Ta3Si5Ge [C2] by r2SCAN → transverse sound velocity vt of the polycrystalline aggregate 3.947 km s⁻¹, Debye characteristic temperature from elastic data 529.5 K
scandium digermanide [P2_1/m] by BLYP → D(E) averaged from about 0.4 eV below to about 0.4 eV above EF 0.428 states/eV per atom
HfNbAg [P4/nmm] by r2SCAN → lattice parameter a 3.410 Å, unit-cell edge length c 9.718 Å, crystal density 11.14 g/cm3, mean nearest-neighbor separation 2.867 Å, smallest interatomic separation 2.840 Å
Sr2SbBr(101) [I4_1/amd], 11.6 Å thick film by HSE06 → E_vac − E_CBM 1.55 eV